Calculated properties

compound & symmetry & functional & result \\
\hline
Ba₃SrIrPt₃ & P6₃/mmc, no. 194 & r2SCAN+rVV10 & volumetric mass density 9.10 g cm⁻³; E_compound − E_competing phases 51 meV/atom; cohesive energy E_c 5.00 eV atom⁻¹; density of states at the Fermi energy 0.28 per eV per atom \\
AgZnScSe₃ & R3m, no. 160 & r²SCAN & volumetric mass density 5.17 g cm⁻³; E_compound − E_competing phases 30 meV/atom; cohesive energy E_c 3.77 eV atom⁻¹ \\
cubic double perovskite Ba₂MgWO₆ & - & r2SCAN+U & volumetric mass density 7.19 g cm⁻³; E_compound − E_competing phases -54 meV/atom \\
CdAlF5 & Immm & r2SCAN+rVV10 & volumetric mass density 4.30 g cm⁻³; E_compound − E_competing phases 41 meV/atom; cohesive energy E_c 4.63 eV atom⁻¹ \\